compound; symmetry; case; theory; remark; result
Ti3W2Rh; I4/mmm; I4/mmm order with 67% unlike pairs; OFR2; doubtful: it includes the strain energy of another functional's geometry; energy relative to the P4/mmm ordering 17.20 meV/atom
Bi2Cl8Mg3S2; C2/m; -; rev-vdW-DF2+U; -; electron effective mass m* 0.91 mₑ
BiHg3I3; Pm; uniaxial strain ∥ [010]: -4.5%, transverse dimensions constant; PBEsol; -; "total energy per atom referenced to zero strain 7.941 meV/atom; uniaxial stress σ (positive in tension) -1.448 GPa"
AlLu2NbO7; Cm; (001) in-plane biaxial strain of +1.6%; r2SCAN; -; "total energy per atom referenced to zero strain 4.198 meV/atom; average in-plane stress (tensile positive) 3.219 GPa"
AuFPbTe; P4/nmm; -; SevenNet-l3i5 (machine-learned potential); -; softest optical mode frequency at q = 0 (negative if unstable) -42.00 1/cm
CaCoIrLa; Amm2; -; PET-OMat-S (machine-learned potential); -; softest optical mode frequency at q = 0 (negative if unstable) 57.41 1/cm
La4NiO8; Cmmm; +0.5% uniaxial strain along [001]; r2SCAN; -; "cell length a 5.296 Å; b-axis length 12.68 Å; unit-cell parameter c 5.334 Å; mass density 6.881 g/cm^3; mean NN distance 2.092 Å; minimum first-shell coordination distance d_min of Ni 1.828 Å"
CuRuSr2Zn6; C2/m; (001) in-plane biaxial strain of +2%; PBEsol; -; cell volume per atom 20.4 A^3/atom